Simulation summary

compound, symmetry, functional, conduction-band effective mass [m₀]
2-manganese tetraphosphide, "P-1, no. 2", r2SCAN, 1.10